Simulation summary

[r²SCAN] TlIn3Br4 (space group Pmmn): mean hole mass within the layers in r2SCAN = 0.24 mₑ
[r2SCAN+rVV10] molybdenum sulfide selenide (space group R3m): density = 5.90 g/cm³, energy above competing phases = 4 meV/atom, cohesive energy = 4.80 eV/atom
[r²SCAN] Mg2Pt2Sn (space group P-3m1): volume = 19.1 Å³ per atom
[r2SCAN+rVV10] BaMgSbAs (space group Imm2): net magnetic moment = 0.00 μB per atom
[r2SCAN, for one domain at 0 K] Dy3GaO6 (space group Cmc21): size of the longitudinal piezoelectric coefficient d along c = 1.2 pC/N
[HSE06] K6PdTe2 (space group Immm): calculated least direct gap = 1.73 eV
[r2SCAN, for the best-conducting or the mean polarisation] SrAl6Si4 (space group R-3c): energy of the lowest plasmon for the best-conducting or the mean polarisation = 15.34 eV
[r2SCAN+rVV10] Li3PbSb3Te7 (space group R3): formation energy = -0.50 eV per atom